First-principles data

Compound	Symmetry	Case	Theory	Remark	Isotropic ⁶⁹Ga hyperfine coupling a [MHz]	Axial ⁶⁹Ga hyperfine coupling b (A∥ = a + 2b) [MHz]
beta-Ga2O3	C2/m	Tc on Ga's site, charge +2, spin 1, on the Ga site with 6 O at a mean 2.00 Å, about C1 symmetry, nucleus: Ga with 4 O at 1.81 to 1.93 Å, 3.4 Å from the atom with the most spin	HSE06	the isotropic part lacks core polarization	25.1	2.16
wurtzite GaN	P63mc	interstitial W, charge +1, spin 1/2, about Cs symmetry, nucleus: Ga with 4 N at 1.93 to 1.95 Å, 4.96 Å from the atom with the most spin, mean of 2 alike	HSE06	the isotropic part lacks core polarization	8.45	0.75